First-principles data

Compound; System; Theory; Remark; Electronic energy of the post-reactive complex measured from the reactants at infinite separation [kJ mol⁻¹]
hydrolytic cleavage of the silicon–carbon bond of the SiCN model compound Si(NH2)3-CH2SiH3 by H2O in an aqueous medium; 3 further explicit waters, in pure water, associative path; ωB97M-V/SMD//B3LYP-D4; this method missed its lab check; -155.1
the aqueous cleavage of the Si-N bond of Si(NHSiH3)2(OH)-NHSiH3 (a cluster model of silicon nitride) by water (helped by H2PO4⁻); 3 further explicit waters, etchant at 1 mol/L, associative path; ωB97M-V/SMD//B3LYP-D4; this method missed its lab check; -64.6
SiF-Si bond cleavage on model Si(100) (under the dimer of a Si9 cage, H caps, etchant: OH⁻, solvent: water); 3 further explicit waters, etchant at 1 mol/L, associative path; ωB97M-V/SMD//B3LYP-D4; this method missed its lab check; -175.0
rupture of the Ti–N bond of Ti(OH)3-NHTi(OH)3 (a molecular model of the oxidised surface of titanium nitride) by the HF2⁻ anion in water; 3 further explicit waters, etchant at 1 mol/L, a path on which the metal first binds the new group; ωB97M-V/SMD//B3LYP-D4; "this method missed its lab check; includes the metal's uptake of water; the metal may hold too few waters; forms with a further bridge, which can be much lower, were left out"; -203.3
breaking of the Si–O bond in the SiO2 model compound Si(OSiH3)2(OH)-OSiH3 by HF combined with ethanoic acid under aqueous conditions; 3 further explicit waters, etchant at 1 mol/L, its parts already together, associative path; ωB97M-V/SMD//B3LYP-D4; this method missed its lab check; -51.9
Si-N cleavage reaction in silicon nitride wet etching by aqueous HF2⁻ (model cluster Si(OH)2F-NHSiH3); 3 further explicit waters, etchant at 1 mol/L, associative path; ωB97M-V/SMD//B3LYP-D4; this method missed its lab check; -116.2
HF2⁻-mediated Si–O bond scission in aqueous Si(OH)3-OAl(OH)2(H2O) (a molecular model of aluminum silicate); 3 further explicit waters, etchant at 1 mol/L, associative path; ωB97M-V/SMD//B3LYP-D4; "this method missed its lab check; includes the metal's uptake of water; the metal may hold too few waters; forms with a further bridge, which can be much lower, were left out"; -86.4
aqueous oxidation of the Si-Si bond of Si(OH)-Si at a corner of a ten-atom cage cut from silicon and capped with H, as on a (111) face (a cluster model of silicon) by H2O2; 3 further explicit waters, etchant at 1 mol/L, multistep oxidation; ωB97M-V/SMD//B3LYP-D4; this method missed its lab check; -544.4
breaking of the Ge-H bond by aqueous OH⁻ in germanium modeled as the cluster Ge(GeH3)(OH)2-H; 3 further explicit waters, etchant at 1 mol/L, associative path; ωB97M-V/SMD//B3LYP-D4; this method missed its lab check; -56.8
reaction of the F⁻ anion with the silicon nitride model compound Si(NHSiH3)2(NH2)-NHSiH3 to break the Si–N bond under aqueous conditions; 3 further explicit waters, etchant at 1 mol/L, associative path; ωB97M-V/SMD//B3LYP-D4; this method missed its lab check; -78.3
hydrolytic cleavage of the silicon–oxygen bond of the SiO2 model compound Si(OSiH3)(OH)F-OSiH3 by H2O in an aqueous medium; 3 further explicit waters, in pure water, associative path; ωB97M-V/SMD//B3LYP-D4; this method missed its lab check; -34.0
wet-etch reaction in which HF in water breaks the Si-Si bond of silicon modeled as a Si(SiH3)(OH)F-SiH3 cluster; 3 further explicit waters, etchant at 1 mol/L, associative path; ωB97M-V/SMD//B3LYP-D4; this method missed its lab check; -155.6